Simulation summary

Ta-Nb-Cu-Al compound TaNbCu₂Al₂ in #38, (010)-oriented surface by r2SCAN -> work function 4.52 eV
CdI2-type HfTe<sub>2</sub> by r2SCAN+D4 -> modulus of elasticity in shear 19 GPa, Young's modulus E 45 GPa
monoclinic Ag<sub>2</sub>Al<sub>2</sub>Te<sub>3</sub>Se in C2, #5 by G₀W₀@r2SCAN -> G0W0 quasiparticle lifetime of electrons 15 eV above the conduction band minimum 0.54 fs
tetragonal PbBiO<sub>2</sub>Br in I4mm, #107 by HSE06+D3 -> V/N 19.5 Å³ per atom
YNb2O6 in C2/m by G₀W₀@r2SCAN -> G0W0 electron lifetime at 2 eV 0.57 fs, electron inelastic mean free path λ at 2 eV in the G0W0 approximation 0.1 nm, electron inelastic mean free path λ at 5 eV in the G0W0 approximation 0.3 nm
tetragonal Ta<sub>5</sub>Ga<sub>3</sub> in I4/mcm, #140, (211) surface plane by r2SCAN -> work function 4.51 eV
Bi3In5O12 in Ia-3d, (110) surface by r2SCAN (remark: perhaps lowered by a distortion) -> surface energy 0.92 J/m2
Ta5GeB2 in I4/mcm, wavelength: 633, thickness: 10 by r2SCAN -> CIELAB b* 3, chroma 3, solar absorptance of a flat surface 46 %, daylight transmittance at a film thickness of 10 nm 24 %, width of the energy window where the principal components of Re ε differ in sign 0.00 eV, difference in reflectivity between polarization directions at a wavelength of 633 nm 4 points
GdNi in Cmcm, (010) surface by r2SCAN -> surface energy 0.87 J/m2
tetragonal TiV<sub>3</sub> in P4/nmm, #129 by r2SCAN (remark: the magnetic order is undecided) -> largest atom-resolved magnetic moment 0.72 μ_B, J<sub>s</sub> 0.00 T, absolute value of the spin polarization at E<sub>F</sub> 0.00 %, ferromagnetic stabilization energy relative to the lowest competing magnetic order -4 meV per magnetic atom
Th3IrTe2 in C2/m by r2SCAN+rVV10 -> modulus of elasticity in shear 36 GPa, Young's modulus E 91 GPa
Hg4Te3Se in P-4m2, (001) surface by r2SCAN+rVV10 -> surface energy 0.24 J/m2